formula & symmetry & functional & result \\
\hline
rhombohedral RbAgSb$_{2}$Te$_{4}$ & R$\bar{3}$m, no. 166 & r2SCAN+rVV10 & minimum optical vibrational frequency 27 cm^-1; highest phonon frequency at Γ with the non-analytical term correction 163 cm^-1 \\
trigonal Sc$_{2}$TeO$_{6}$ & P$\bar{3}$1m, no. 162 & hybrid DFT (HSE06) & calculated minimum direct band gap 4.11 eV \\